First-principles data

Crystal & Symmetry & Functional & Remark & Long-wavelength refractive index (mean over directions) \\
\hline
ordered CuI$_{0.5}$Cl$_{0.5}$ & P$\bar{4}$m2 & PBEsol & doubtful & 2.528 \\